First-principles data

[DD-r2SCANH with spin-orbit coupling] cubic double perovskite strontium aluminum niobate: difference between the lowest direct and fundamental band gaps (E_dir − E_g) in DD-r2SCANH = 0.00 eV
[DD-r2SCANH with spin-orbit coupling] normal spinel magnesium gallium oxide: difference between the lowest direct and fundamental band gaps (E_dir − E_g) in DD-r2SCANH = 0.00 eV
[DD-r2SCANH with spin-orbit coupling] Cs3KRe2N6 (Cm): difference between the lowest direct and fundamental band gaps (E_dir − E_g) in DD-r2SCANH = 0.07 eV
[DD-r2SCANH with spin-orbit coupling] Mg2In4Se3S5 (Cm): difference between the lowest direct and fundamental band gaps (E_dir − E_g) in DD-r2SCANH = 0.00 eV
[DD-r2SCANH with spin-orbit coupling] CdRh2Se4 (Fd-3m): difference between the lowest direct and fundamental band gaps (E_dir − E_g) in DD-r2SCANH = 0.13 eV
[DD-r2SCANH with spin-orbit coupling] HgCs2SiTe4 (C2, monoclinic): difference between the lowest direct and fundamental band gaps (E_dir − E_g) in DD-r2SCANH = 0.27 eV
[DD-r2SCANH with spin-orbit coupling] Cd2ZnGaSi2As5S (P1): difference between the lowest direct and fundamental band gaps (E_dir − E_g) in DD-r2SCANH = 0.00 eV
[DD-r2SCANH] CaNiCo2O6 (C2/m): difference between the lowest direct and fundamental band gaps (E_dir − E_g) in DD-r2SCANH = 0.07 eV
[DD-r2SCANH with spin-orbit coupling] TiGeO4 (Cmmm): difference between the lowest direct and fundamental band gaps (E_dir − E_g) in DD-r2SCANH = 0.00 eV
[DD-r2SCANH with spin-orbit coupling] VTl5O5 (I-4, tetragonal): difference between the lowest direct and fundamental band gaps (E_dir − E_g) in DD-r2SCANH = 0.31 eV
[DD-r2SCANH] lithium fluoride: difference between the lowest direct and fundamental band gaps (E_dir − E_g) in DD-r2SCANH = 0.00 eV
[DD-r2SCANH with spin-orbit coupling] Na2HgCl4 (Cmmm): difference between the lowest direct and fundamental band gaps (E_dir − E_g) in DD-r2SCANH = 0.01 eV
[DD-r2SCANH with spin-orbit coupling] sodium trichlorostannate (R3c, rhombohedral): difference between the lowest direct and fundamental band gaps (E_dir − E_g) in DD-r2SCANH = 0.02 eV
[DD-r2SCANH with spin-orbit coupling] SeO2 (P41212): difference between the lowest direct and fundamental band gaps (E_dir − E_g) in DD-r2SCANH = 0.00 eV
[DD-r2SCANH with spin-orbit coupling] BeZnS2 (P-4m2, tetragonal): difference between the lowest direct and fundamental band gaps (E_dir − E_g) in DD-r2SCANH = 0.12 eV
[DD-r2SCANH] Al2MgSiP4 (Pmc2_1, orthorhombic): difference between the lowest direct and fundamental band gaps (E_dir − E_g) in DD-r2SCANH = 0.00 eV
[DD-r2SCANH with spin-orbit coupling] AlZn2AgSe4 (I-42m, tetragonal): difference between the lowest direct and fundamental band gaps (E_dir − E_g) in DD-r2SCANH = 0.00 eV
[DD-r2SCANH with spin-orbit coupling] AlSiAs (Pmn21): difference between the lowest direct and fundamental band gaps (E_dir − E_g) in DD-r2SCANH = 0.00 eV
[DD-r2SCANH with spin-orbit coupling] InPSe2S2 (P-4, tetragonal): difference between the lowest direct and fundamental band gaps (E_dir − E_g) in DD-r2SCANH = 0.21 eV
[DD-r2SCANH with spin-orbit coupling] Ga2In6SeS7 (R3m, rhombohedral): difference between the lowest direct and fundamental band gaps (E_dir − E_g) in DD-r2SCANH = 0.00 eV
[DD-r2SCANH with spin-orbit coupling] ZnGeB2O6 (R-3, rhombohedral): difference between the lowest direct and fundamental band gaps (E_dir − E_g) in DD-r2SCANH = 0.12 eV
[DD-r2SCANH with spin-orbit coupling] Cs2GeCl2F2 (Pnma, orthorhombic): difference between the lowest direct and fundamental band gaps (E_dir − E_g) in DD-r2SCANH = 0.00 eV
[DD-r2SCANH with spin-orbit coupling] PtSnS (Pca21): difference between the lowest direct and fundamental band gaps (E_dir − E_g) in DD-r2SCANH = 0.19 eV
[DD-r2SCANH with spin-orbit coupling] SnIn2ZnP4 (I-42m, tetragonal): difference between the lowest direct and fundamental band gaps (E_dir − E_g) in DD-r2SCANH = 0.00 eV